Calculated properties

- N-for-O substitution in a monoclinic HfO2(001) stack with TiN(111) electrodes on both sides, d = 1.1 Å from the electrode's outermost plane, interface 1, 2 Hf + 1 Ti coordination, 6.3×10¹³ cm^-2: PBEsol (remark: one site in one model; the defect moves or rebonds away from this site; not checked against measurements) formation energy at the metal gate Fermi level, chemical potentials from N2 and O2 molecules 2.77 eV
- TiN(001)/m-ZrO2(010)/TiN(001) stack with an interstitial O, at a depth of 4.1 Å into the electrode from interface 1, 9.2×10¹³ cm⁻²: LAK (remark: one site in one model; the defect moves or rebonds away from this site; only metastable here; not checked against measurements) defect formation energy at the electrode Fermi level, referenced to O2 molecules 1.64 eV